DFT results

## Al3As2P [I-4m2]
DFT-LDA results
remark: doubtful
m_e*: 0.31 m0

## rhombohedral FeF3 [R-3c]
DFT-LDA results
remark: doubtful
m_e*: 4.07 m0

## zinc-blende BP
DFT (PBE) results
m_e*: 0.31 m0
lab value: electron mass 0.67 m_e (zincblende, 300 K)

## BiLi2O6Sb [R3]
DFT (PBEsol) results
m_e*: 0.45 m0

## KLiNb2O6 [R3m], +1.6% biaxial strain in the (0001) plane
DFT (PBEsol) results
m_e*: 1.77 m0

## N8Si3Zr3 [R3], biaxially strained by -4.5% in the (0001) plane
DFT (PBEsol) results
m_e*: 1.52 m0

## NbO5V [Cm], biaxially strained by -1.5% in the (001) plane
DFT (PBEsol) results
m_e*: 1.43 m0

## AlGaIn2O6 [R3], +2% axial strain along [0001] at fixed cross-section
revPBE results
m_e*: 0.23 m0

## GeO4Ti [Pmn21], using the SnGeO4 cell parameters
PBE+U results
m_e*: 0.40 m0

## AlGaSb2 [P3m1], +1.5% axial strain along [11-20] at fixed cross-section
PBE+D3 results
m_e*: 0.04 m0

## beta-Si3N4 [P63/m], +1.5% biaxial strain in the (0001) plane
DFT (PBE) results
m_e*: 0.74 m0
lab value: Si3N4 (amorphous): electron mass 0.5 m_e (film, approximate value)

## HORb [Cmcm], under +3% shear between [010] and [001]
TPSS results
remark: doubtful: it relaxed to a cell whose proportions differ from the given one's by over 8%
m_e*: 0.52 m0

## cubic O3SnSr [Pm-3m]
DFT (PBEsol) results
m_e*: 0.20 m0

## zircon-type CaCrO4, (001) in-plane biaxial strain of +1.5%, no out-of-plane cell relaxation
revPBE results
m_e*: 1.58 m0

## Au2BiSbS4 [Cc]
PBEsol+D3 results
m_e*: 0.58 m0

## Al2BiGa5O12 [R3]
DFT (PBEsol) results
m_e*: 0.47 m0

## rhombohedral BaTiO3 [R3m], -1.6% biaxial strain in the (10-10) plane
SCAN results
m_e*: 0.88 m0
lab value: unstrained BaTiO3 (phase not stated): electron mass 10 m_e (smallest effective mass, slightly oxygen-deficient)

## O7Pb3Zr2 [I4/mmm]
DFT (PBE) results
m_e*: 0.42 m0

## CsLiNb2O6 [P4/mmm]
DFT (r2SCAN) results
remark: doubtful
m_e*: 0.42 m0

## CdMg3O6Zn2 [P3m1]
r2SCAN+D4 results
m_e*: 0.33 m0

## SSeSn, 2D slab
DFT (PBEsol) results
m_e*: 0.33 m0

## CdMgTe2 [P3m1]
DFT (PBE) results
m_e*: 0.12 m0

## Al2GaN3 [P3m1], biaxially strained by +1.5% in the (10-10) plane
DFT (PBE) results
m_e*: 0.23 m0

## GeIn2O7Si [Cm], (001) in-plane biaxial strain of +3.6%, no out-of-plane cell relaxation
DFT (PBEsol) results
m_e*: 0.26 m0

## AlGaIn2N8Sc4 [Cm], uniaxially strained by +4.5% along [010]
DFT (PBEsol) results
m_e*: 0.44 m0

## Pb2SnTiO6 [Fm-3m]
DFT-LDA results
m_e*: 0.27 m0

## half-Heusler AsCoZr
DFT (r2SCAN) results
remark: doubtful
m_e*: 2.25 m0

## GeMg2O6Sn [R3], (11-20) in-plane biaxial strain of +2%, no out-of-plane cell relaxation
DFT (PBE) results
m_e*: 0.30 m0

## cubic O3SrZr, biaxially strained by +2% in the (111) plane
TPSS results
m_e*: 0.50 m0

## S7SeSn4 [R3m]
DFT (PBE) results
m_e*: 0.43 m0

## HfO8Zr3 [P-42m]
DFT-LDA results
m_e*: 0.79 m0

## AlBi2FeO6 [R3]
DFT (PBE) results
remark: doubtful
m_e*: 8.00 m0